DFT results

rhombohedral LiAlS$_2$ (lithium aluminum disulfide) [R$\bar{3}$m, rhombohedral]; PET-OMat-S (machine-learned potential); formation enthalpy: -1.06 eV/atom